At the r²SCAN level, an isolated 5.06 nm thick (110) slab of AlNi in No. 221 (thickness of 25 atomic planes) shows a relaxed interlayer spacing (layers 1 and 2 from the top) of 2.015 Å, a relaxed interlayer spacing (layers 2 and 3 from the top) of 2.014 Å and a relaxed interlayer spacing (layers 3 and 4 from the top) of 2.030 Å.

At the r²SCAN level, a free-standing 1.88 nm thick (101) film of Os2Al3 in I4/mmm (31 atomic layers, both faces Al-terminated and cut 0.59 Å above the next Al layer) (remark: magnetic here, unlike the bulk, perhaps spuriously) shows a relaxed interlayer spacing (layers 1 and 2 from the top) of 0.314 Å, a relaxed interlayer spacing (layers 2 and 3 from the top) of 0.591 Å and a relaxed interlayer spacing (layers 3 and 4 from the top) of 0.532 Å.

At the r²SCAN level, a free-standing 0.92 nm thick (100) film of Mo3Si in Pm-3n (7 atomic layers, both faces Mo/Si-terminated) shows a relaxed interlayer spacing (layers 1 and 2 from the top) of 0.887 Å, a relaxed interlayer spacing (layers 2 and 3 from the top) of 1.432 Å and a relaxed interlayer spacing (layers 3 and 4 from the top) of 1.188 Å.

According to r²SCAN, an isolated 1.27 nm thick (110) slab of AlTi in No. 123 (9 atomic layers thick, Al-terminated on both sides, indices refer to the four-atom unit cell) has a relaxed interlayer spacing (layers 1 and 2 from the top) of 1.292 Å, a relaxed interlayer spacing (layers 2 and 3 from the top) of 1.420 Å and a relaxed interlayer spacing (layers 3 and 4 from the top) of 1.421 Å.

At the r²SCAN level, an isolated 0.7 nm thick (112) slab of HfAl3 in No. 139 (D022-type, 3 atomic planes) shows a relaxed interlayer spacing (layers 1 and 2 from the top) of 2.329 Å and a relaxed interlayer spacing (layers 2 and 3 from the top) of 2.329 Å.

At the r²SCAN level, a free-standing 0.62 nm thick (010) film of TiSi2 in Fddd (with a the shortest axis and c the longest, 9 atomic layers, both faces Si-terminated and cut 0.72 Å above the next Ti layer, with 4.9 H atoms/nm² adsorbed in an ordered layer on the top face) shows a relaxed interlayer spacing (layers 1 and 2 from the top) of 0.726 Å, a relaxed interlayer spacing (layers 2 and 3 from the top) of 0.692 Å and a relaxed interlayer spacing (layers 3 and 4 from the top) of 0.513 Å.

At the r²SCAN level, an isolated 0.75 nm thick (100) slab of AlOs in No. 221 (5-layer slab, Al-terminated on both sides) shows a relaxed interlayer spacing (layers 1 and 2 from the top) of 1.254 Å, a relaxed interlayer spacing (layers 2 and 3 from the top) of 1.555 Å and a relaxed interlayer spacing (layers 3 and 4 from the top) of 1.555 Å.

At the r²SCAN level, an isolated 0.71 nm thick (0001) slab of WC in No. 187 (5 atomic layers thick, W-terminated top and bottom, top side covered with 6.8 ordered Cl adatoms per nm²) shows a relaxed interlayer spacing (layers 1 and 2 from the top) of 1.348 Å, a relaxed interlayer spacing (layers 2 and 3 from the top) of 1.451 Å and a relaxed interlayer spacing (layers 3 and 4 from the top) of 1.428 Å.

According to r²SCAN, a free-standing 2.94 nm thick (110) film of MoSi2 in I4/mmm (13 atomic layers, with 5.6 N atoms/nm² adsorbed in an ordered layer on the top face) has a relaxed interlayer spacing (layers 1 and 2 from the top) of 2.218 Å, a relaxed interlayer spacing (layers 2 and 3 from the top) of 2.274 Å and a relaxed interlayer spacing (layers 3 and 4 from the top) of 2.265 Å.

According to r²SCAN, an isolated 0.65 nm thick (11-20) slab of MoP in No. 187 (slab of 4 atomic layers, ordered N adlayer (5.6 atoms/nm²) on the top surface) (remark: magnetic here, unlike the bulk, perhaps spuriously) has a relaxed interlayer spacing (layers 1 and 2 from the top) of 1.695 Å, a relaxed interlayer spacing (layers 2 and 3 from the top) of 1.645 Å and a relaxed interlayer spacing (layers 3 and 4 from the top) of 1.562 Å.

According to r²SCAN, an isolated 1.48 nm thick (01-12) slab of Al3Pt2 in No. 164 (thickness of 21 atomic planes) has a relaxed interlayer spacing (layers 1 and 2 from the top) of 0.012 Å, a relaxed interlayer spacing (layers 2 and 3 from the top) of 0.311 Å and a relaxed interlayer spacing (layers 3 and 4 from the top) of 1.741 Å.